Calculated properties

Crystal  Symmetry  Theory  Result
Hf2ZrNi4Sb4  I-42m, no. 121  GGA-PBEsol  elastic modulus C33 216.9 GPa; elastic modulus C44 64.27 GPa; Poisson's ratio (Voigt–Reuss–Hill average) 0.263; vL (polycrystal) 4.882 km s⁻¹; aggregate shear-wave velocity VS 2.767 km s⁻¹; Debye temperature from elastic constants 340.2 K
LaPt2Sn  R-3m, no. 166  GGA-PBEsol  elastic modulus C33 106.5 GPa; elastic modulus C44 27.70 GPa; orientationally averaged unscreened plasma frequency 5.527 eV; unscreened plasma energy in the basal plane 6.117 eV; ħω_p,c 4.098 eV; ⟨ρλ⟩ (orientational average) 12.33 10⁻¹⁶ Ω m²
Mo4InGeC2  P-6m2, no. 187  GGA-PBEsol  elastic modulus C33 330.7 GPa; elastic modulus C44 108.6 GPa; Poisson's ratio (Voigt–Reuss–Hill average) 0.301; vL (polycrystal) 6.100 km s⁻¹; aggregate shear-wave velocity VS 3.255 km s⁻¹; Debye temperature from elastic constants 452.4 K
CsInRuH6  P312, no. 149  HSE06  elastic modulus C33 58.28 GPa; elastic modulus C44 4.09 GPa; Poisson's ratio (Voigt–Reuss–Hill average) 0.350
Ru3GeSi2  P4/mmm, no. 123  GGA-PBEsol  elastic modulus C33 482.3 GPa; elastic modulus C44 73.55 GPa; orientationally averaged unscreened plasma frequency 5.766 eV; unscreened plasma energy in the basal plane 5.882 eV; ħω_p,c 5.526 eV; ⟨ρλ⟩ (orientational average) 15.84 10⁻¹⁶ Ω m²
Ta4SnC2As  P-6m2, no. 187  GGA-PBEsol  elastic modulus C33 312.1 GPa; elastic modulus C44 132.2 GPa; Poisson's ratio (Voigt–Reuss–Hill average) 0.294; vL (polycrystal) 5.018 km s⁻¹; aggregate shear-wave velocity VS 2.710 km s⁻¹; Debye temperature from elastic constants 367.9 K
ZrIrP  P-62m  GGA-PBEsol  elastic modulus C33 307.1 GPa; elastic modulus C44 68.98 GPa; Poisson's ratio (Voigt–Reuss–Hill average) 0.346; vL (polycrystal) 5.436 km s⁻¹; aggregate shear-wave velocity VS 2.634 km s⁻¹; Debye temperature from elastic constants 356.0 K
BeCN2  I-4m2, no. 119  optB86b-vdW  elastic modulus C33 463.3 GPa; elastic modulus C44 7.25 GPa; Poisson's ratio (Voigt–Reuss–Hill average) 0.369